r²SCAN+rVV10 run on α-cristobalite SiO2(101) with 4.9 single silanols per nm², gain peak (mostly the O-H stretch of weakly hydrogen-bonded OH bonded to Si; the lower in wavenumber of 2 such) in the infrared difference spectrum (after less before, reacting groups only, field normal to the surface, 20 cm-1 line width) of the step Hf-O-H* + ZrCl4 → Hf-O-ZrCl3* + HCl (earlier: HfCl4 binds at O-H and loses Cl as HCl, then H2O replaces the grafted group's Cl with OH, releasing HCl (three times)), 1.6 nm² cell (remark: not checked against measurements; the product may have lower forms) finished: gain in integrated IR intensity per cell, taken as that of one line of matching height = 170 km/mol
r²SCAN+rVV10 run on Si(001)(2×1)-H, gain peak (mostly the Ge-H stretch of GeH bonded to B, Ge and two Si) in the infrared difference spectrum (after less before, reacting groups only, field normal to the surface, 20 cm-1 line width) of the step BH3(g) + H* → BH2* + H2(g) (at a surface Ge atom next to Ge), A_cell = 2.4 nm² (remark: not checked against measurements; this method's intensities are noisy on Si and Ge, and weak ones by twofold or more; the product may have lower forms) finished: gain in integrated IR intensity per cell, taken as that of one line of matching height = 14 km/mol
r²SCAN+rVV10 run on β-Si3N4(0001) with 6.0 NH2 and 6.0 NH per nm², gain peak (mostly the symmetric C-H stretch of CH3 bonded to C) in the infrared difference spectrum (after less before, reacting groups only, field normal to the surface, 20 cm-1 line width) of the step N-H* + Hf(NEtMe)4 → N-Hf(NEtMe)3* + HNEtMe, 1.5 nm² cell (remark: not checked against measurements; the product may have lower forms) finished: gain in integrated IR intensity per cell, taken as that of one line of matching height = 25 km/mol